First-principles data

Ti$_{2}$OTe$_{2}$ [I4/mmm] was studied in r²SCAN, where its computed min. direct gap equals 0.37 eV.